First-principles data

Cd2TeS (No. 8)
functional: GGA-PBEsol
highest zone-centre vibration of the computed cell: 274.6 cm⁻¹
energy of mixing from CdS and CdTe in the P63mc structure: 18.71 meV/atom

BaPtSi3 (No. 107), point defect Ir_{Pt}, 1/5 substitution
functional: SevenNet-0 (machine-learned potential)
substitution energy: 0.3 eV

Mn2NiZn (No. 123)
functional: GGA-PBEsol
net magnetic moment: 2.0 μB per atom

ScInN2 (No. 141)
functional: PET-MAD-S 1.6 (machine-learned potential)
shear modulus (Hill average): 119.2 GPa
Young's modulus (Hill average): 296.8 GPa
elastic constant C11: 326.2 GPa
elastic constant C12: 124.0 GPa
elastic constant C13: 135.2 GPa
elastic constant C33: 306.7 GPa